formula  symmetry  theory  result
Ni6Zn2CN  P4/mmm  r2SCAN  Ni 3d PDOS at E_F (states/eV/Ni atom) 0.69; Zn 3d PDOS at E_F (states/eV/Zn atom) 0.003; C 2p PDOS at E_F (states/eV/C atom) 0.33; N 2p PDOS at E_F (states/eV/N atom) 0.31
Zr3Co8Ga  #160  r2SCAN  Zr 4d PDOS at E_F (states/eV/Zr atom) 0.52; Co 3d PDOS at E_F (states/eV/Co atom) 1.08; Ga 4s PDOS at E_F (states/eV/Ga atom) 0.052; Ga 4p PDOS at E_F (states/eV/Ga atom) 0.35
LaPt2P2  #129  r2SCAN  La 5d PDOS at E_F (states/eV/La atom) 0.21; La 4f PDOS at E_F (states/eV/La atom) 0.063; Pt 5d PDOS at E_F (states/eV/Pt atom) 0.23; P 3p PDOS at E_F (states/eV/P atom) 0.22
ThReBr  #164  r²SCAN+rVV10  Th 6d PDOS at E_F (states/eV/Th atom) 0.61; Th 5f PDOS at E_F (states/eV/Th atom) 0.19; Re 5d PDOS at E_F (states/eV/Re atom) 0.47; Br 4p PDOS at E_F (states/eV/Br atom) 0.045